Calculated properties

Crystal & Space group & Method & Remark & Energy of formation [eV/atom] \\
\hline
NbW$_{2}$ & I4/mmm & DFT-PBEsol & - & -0.07 \\
InGa$_{3}$P$_{4}$ & P$\bar{4}$m2 & DFT-PBEsol & - & -0.34 \\
TaNb$_{2}$N$_{3}$ & P$\bar{6}$2m & WC & - & -1.56 \\
HfZrC2 & I41/amd & WC & doubtful: it includes the strain energy of another functional's geometry & -0.99 \\